First-principles data

- Nb11W in Immm, uniaxially strained by -0.75% along [010]: GGA-PBEsol atomic volume 17.3 Å³/atom